Simulation summary

According to r²SCAN+rVV10, Sc₃CoC₄ (space group #71) has a bulk elastic modulus of 187 GPa.

According to r²SCAN+rVV10, MgHgZn₂Se₄ (space group #121) has an elongation of the Wulff polyhedron of 1, a flatness of the equilibrium crystal habit of 1.002, a dominant facet family's share of the equilibrium crystal shape (ECS) area of 67 %, a weighted surface energy γ̄ (Wulff shape) of 0.50 J m-2, an E_form (5 nm NP) of -0.715 eV/atom and a degree of sphericity of the equilibrium crystal habit of 0.91.

According to r2SCAN meta-GGA, a (041) slab of ScSi₃ (space group #63) has an electron work function of 4.6 eV.

At the r2SCAN meta-GGA level, MgZn2O3 (space group Cmc21) shows a ρ of 4.76 g/cm^3, a formation energy ΔEcp relative to the most competing phases of 33 meV/atom and a cohesive energy (E_coh) of 4.24 eV/atom.

According to r2SCAN meta-GGA, LaMg2Pd (space group Cmcm) has a shear modulus of 25 GPa and a tensile modulus of 66 GPa.

According to r2SCAN meta-GGA, V₂Ru₃Si (space group #65) has a magnetic moment of 0.3 μB/atom.

According to r2SCAN meta-GGA, La₃Pd₄Al₄ (space group #71) has a magnetic moment of 0.0 μB/atom.

According to r2SCAN meta-GGA, olivine-type Mg₂GeSe₄ has a ρ of 4.33 g/cm^3, a formation energy ΔEcp relative to the most competing phases of -14 meV/atom and a cohesive energy (E_coh) of 3.48 eV/atom.

According to r²SCAN+rVV10, a (112̄0) slab of Ti₅CuBi₃ (space group #193) has an electron work function of 4.1 eV.

According to the study of a defect (r²SCAN+rVV10, against HSE06's band edges), a substitutional vanadium impurity at the Sn site in Sn₃O₄ (tritin tetraoxide) (space group #14) has a formation energy of the defect with the Fermi level at mid-gap, under growth conditions that favour it of 0.65 eV.

At the G0W0@r²SCAN (with r²SCAN's spin-orbit coupling added) level, Zn₂SiSe₄ (space group #82) shows a computed lowest direct energy gap at the G0W0 level including spin–orbit interaction of 3.06 eV and a computed minimum direct gap minus fundamental gap from G0W0 with spin-orbit coupling of 0.00 eV.

At the r2SCAN meta-GGA level, YGaN₂ (space group #33) shows an ion-clamped dielectric constant (r²SCAN) of 5.91.

At the r2SCAN meta-GGA level, BaPd2In (space group Pmmn) shows a ρ of 7.45 g/cm^3, a formation energy ΔEcp relative to the most competing phases of -15 meV/atom, a cohesive energy (E_coh) of 3.86 eV/atom and an electronic density of states at the Fermi level N(EF) of 0.34 per eV per atom.

At the r2SCAN meta-GGA level, the (21-31) surface of CaMo6S8 (space group R-3) (remark: perhaps lowered by a distortion) shows a surface formation energy of 0.6 J m-2.

According to r2SCAN meta-GGA, a (110) slab of Ca₃AgO₄ (space group #221) has an electron work function of 3.1 eV.

At the RPA on RPBE's orbitals, for r²SCAN's lowest face level, NiBe (space group Pm-3m) shows a surface energy in the random phase approximation of 2.54 J m-2.

At the r2SCAN meta-GGA level, InGa₃O₆ (space group #8) shows a volume of 12 Å³ per atom.

At the r2SCAN meta-GGA level, a (110) slab of Y₁₂Ni₆Tl (space group #204) shows an electron work function of 3.5 eV.

According to r2SCAN meta-GGA, CaCu₂S₂ (space group #164) (remark: no self-trapped carrier was found) has an EST (hole) of 0.00 eV.

At the r²SCAN+rVV10 level, YTiGe (space group #139) shows a ΔEf of -0.8 eV/atom.

At the r²SCAN+rVV10 level, Al₂O₃ (aluminum(III) oxide) (space group #9) shows a ΔEf of -3.1 eV/atom. In the lab, Al2O3 (corundum, R-3c) shows a formation enthalpy of -1675.7 kJ/mol (single crystal, 298.15 K, combustion calorimetry).

At the r2SCAN meta-GGA level, a (001) slab of AgZnGaSe₃ (space group #8) shows a surface formation energy of 0.4 J m-2.

At the r²SCAN+rVV10 level, a (100) slab of Al₅Sb₃Te₃ (space group #25) shows a surface formation energy of 0.6 J m-2.

At the RPBE level, a (111̄) slab of Ag₃VO₄ (silver orthovanadate) (space group #15) (remark: relaxed again to an a axis 15% longer than its try's) shows a DFT-RPBE adsorption energy E_ads of H of 0.27 eV.

According to the study of a defect (r²SCAN+rVV10, against HSE06's band edges), interstitial Br (Brᵢ) in BeGeSb₂ (space group #122) has a formation energy of the defect with the Fermi level at mid-gap, under growth conditions that favour it of 3.78 eV and a ΔEf of the interstitial (EF at mid-gap, μ of the pure element) of 2.07 eV.

According to the study of a defect (r²SCAN, against HSE06's band edges), Fe on Al's site in Al2CO (space group R-3m) has a formation energy of the defect with the Fermi level at mid-gap, under growth conditions that favour it of 2.15 eV.

At the r²SCAN+rVV10 level, FeIrBr₆ (space group #163) shows a volume of 27 Å³ per atom.

At the r2SCAN meta-GGA level, breathing pyrochlore CuInCr₄S₈ shows a magnetic moment of 0.0 μB/atom.

According to the study of a defect (r²SCAN+rVV10, against HSE06's band edges), interstitial F (Fᵢ) in InGa₇Sb₈ (space group #216) has a formation energy of the defect with the Fermi level at mid-gap, under growth conditions that favour it of 1.17 eV and a ΔEf of the interstitial (EF at mid-gap, μ of the pure element) of -2.62 eV.

At the r²SCAN+D4 level, a (041) slab of AgHgBr₃ (space group #12) (remark: perhaps lowered by a distortion) shows a surface formation energy of 0.2 J m-2.

According to r²SCAN+rVV10, a (010) slab of CaLaPd (space group #63) has an electron work function of 2.7 eV.

At the r²SCAN+rVV10 level, HgBiAs (space group #31) shows a shear modulus of 19 GPa and a tensile modulus of 49 GPa.